Sn2Ge5C (Cmm2) (under biaxial strain of +1.6% in the (100) plane, other dimensions fixed) was studied in SOGGA, where its DOS near E_F (about ±0.2 eV) equals 0.181 states/eV per atom, its elastic strain energy equals 5.585 meV/atom and its mean in-plane normal stress in the tension-positive convention equals 2.466 GPa.

Within DFT-PBEsol, Al2GaAs3 (Immm) is found to have a DOS near E_F (about ±0.2 eV) of 0.473 states/eV per atom, a Voigt–Reuss–Hill shear modulus of 26.57 GPa, a VRH Young's modulus of 72.24 GPa, a Poisson's ratio (Voigt–Reuss–Hill average) of 0.360, a longitudinal sound velocity v_l (polycrystalline) of 4.799 km/s and a S-wave velocity of the polycrystalline material of 2.247 km/s.

VTiS2Te2 (P-6m2) (lattice parameters set to TiMoS2Te2 values) was studied in vdW-DF-C09, where its DOS near E_F (about ±0.2 eV) equals 0.735 states/eV per atom, its spin polarisation in the vicinity of the Fermi level equals 5.76 % and its largest atomic spin magnetic moment equals 0.891 μB.

Within optB88-vdW, Zn2Co3Hf (P4/mmm) (lattice parameters set to VCo3Zn2 values) is found to have a DOS near E_F (about ±0.2 eV) of 0.477 states/eV per atom.

Within DFT-r2SCAN, V2WZr (Fm-3m) is found to have a DOS near E_F (about ±0.2 eV) of 1.564 states/eV per atom, an average Fermi velocity of 3.859 10⁵ m/s, a Drude plasma energy ħω_p averaged over directions of 6.785 eV and a ⟨ρλ⟩ (orientational average) of 4.796 10⁻¹⁶ Ω m².

Zn2SnMgTe4 (C2/m) was studied in DFT-r2SCAN, where its DOS near E_F (about ±0.2 eV) equals 0.131 states/eV per atom.

Within DFT-HSE06, ZrNiSi (C2/m) is found to have a DOS near E_F (about ±0.2 eV) of 0.488 states/eV per atom.

Within DFT-r2SCAN, CoReGe (P63/mmc) is found to have a DOS near E_F (about ±0.2 eV) of 1.236 states/eV per atom.

SnGe (R-3m) (at 0.5 GPa) was studied in DFT-PBEsol, where its DOS near E_F (about ±0.2 eV) equals 0.179 states/eV per atom and its average Fermi velocity equals 5.168 10⁵ m/s.

Within r2SCAN+rVV10, Al4AsS3 (I4/mmm) (+3.6% [001] uniaxial strain) is found to have a DOS near E_F (about ±0.2 eV) of 0.304 states/eV per atom, an elastic strain energy of 7.161 meV/atom and a uniaxial stress (tension positive) of 3.460 GPa.

Within N12, 2H-TaSe2 (+3.38% shear deformation between [1-100] and [0001]) is found to have a DOS near E_F (about ±0.2 eV) of 0.807 states/eV per atom.

Within DFT-PBEsol, W3FeV4 (Im-3m) (+3.6% shear deformation between [110] and [001]) is found to have a DOS near E_F (about ±0.2 eV) of 0.541 states/eV per atom, an elastic strain energy of 4.457 meV/atom and a τ_shear of 3.145 GPa.

GeSc2Te4 (R3m) was studied in optB88-vdW, where its DOS near E_F (about ±0.2 eV) equals 0.221 states/eV per atom.

Ti3ReNi2 (P4/mmm) was studied in PBEsol+SOC, where its DOS near E_F (about ±0.2 eV) equals 1.093 states/eV per atom.

VW3CN (Imm2) (under biaxial strain of +3% in the (010) plane, other dimensions fixed) was studied in r2SCAN+rVV10, where its DOS near E_F (about ±0.2 eV) equals 0.410 states/eV per atom.

Within DFT-r2SCAN, Au2V (I4/mmm) (remark: not the ground state) is found to have a DOS near E_F (about ±0.2 eV) of 0.643 states/eV per atom, an average Fermi velocity of 3.487 10⁵ m/s, a spin polarisation in the vicinity of the Fermi level of 54.05 % and a largest atomic spin magnetic moment of 2.124 μB.